First-principles data

The reaction N-[C6H12BO2]* + Hf(NMe2)4 → N-Hf(NMe2)3* + [C6H12BO2]NMe2 (Hf(NMe2)4 = tetrakis(dimethylamido)hafnium) at a full inhibitor layer of pinacolborane (bound by HBpin + H* → BC6H12O2* + H2; 1.7 per nm²) on amorphous Si3N4 with 4.3 NH2 and 4.3 NH per nm² (1.16 nm² cell, gas at 10 Pa) was studied in transition-state theory on rev-vdW-DF2//r2SCAN+rVV10 (remark: not checked against measurements; its edge-sharing tetrahedra may be unusually reactive; one patch of a glass that a learned potential made; the slab has a lower form; with estimated vibrations), where its log10 of the forward rate constant from the adsorbed state (s⁻¹) at 250 °C equals -14.6.

Tricarbonyl(trimethylenemethane)ruthenium adsorbed on a full inhibitor layer of pyridine (bound by pyridine → pyridine*; 1.9 per nm²), less one molecule per cell, on disordered RuO2 layer on Ru(0001), with 3.8 OH per nm² (a model of ruthenium's native oxide) (1.57 nm² cell) was studied in optB88-vdW//r2SCAN+rVV10 (remark: not checked against measurements; its electronic state is in doubt; one patch of a glass that a learned potential made), where its non-dissociative adsorption energy (negative if bound) equals -1.19 eV.

The reaction Ge-H* + MoO2Cl2 → Ge-(MoO2Cl2·H)* on (2×1)-reconstructed Si<sub>0.5</sub>Ge<sub>0.5</sub>(100) with each dimer atom capped by one H (lateral cell area: 1.22 nm²) was studied in r2SCAN+rVV10 (remark: one random arrangement of the alloy), where its H–Mo separation at the saddle point for the bond that forms equals 1.76 Å, its O–Ge separation at the saddle point for the bond that forms equals 2.05 Å, its d<sub>TS</sub>(Ge–H) of the bond cleaved in the reaction equals 1.98 Å and its TS imaginary frequency (lower bound) equals 123 1/cm.

The reaction Mn(EtCp)2 → C14H17Mn* + H* (by C-H scission, on the surface's metal atoms; Mn(EtCp)2 = bis(ethylcyclopentadienyl)manganese) on clean TiN(100) surface (lateral cell area: 1.16 nm²) was studied in r2SCAN+rVV10 (remark: this method missed its lab check on barriers; crowded by its periodic images; the gas's spin state is unsure), where its apparent activation energy relative to the separated reactants equals -1.28 eV.